{"formula": "clean Cu2O(111) slab", "case": "surface Cu atom (bonded to O, and to O of the adsorbate; 0.6 Å below the adsorbate-free surface's top heavy atom) beside intact adsorbed iPrOH, θ = 0.81 nm⁻²", "xc": "HSE06 ΔSCF on r2SCAN+rVV10 geometries", "remark": "its lab check passed, but had no case like this; another termination may be more stable; the surface is metastable, as it has a lower form; includes a rearrangement of the slab; less sure for a transition metal in a compound", "core-level Cu 2p3/2 binding-energy shift (relative to the substrate's own line) [eV]": 0.31}